DFT results

GGA-PBEsol gives Gd substituting for Ba in Ba2Nb5O9 (P4/mmm) (1 in 4) (remark: doubtful: the result may have an error that comes from the set-up or the analysis) an average bond length at the dopant site (12 nearest neighbors) of 2.840 Å. r²SCAN gives Ba substituting for Mg (12-fold site) in Mg2Si (Pnma) (1 in 16) an average bond length at the dopant site (12 nearest neighbors) of 3.423 Å and a relative variation of the volume per atom of 8.510 %.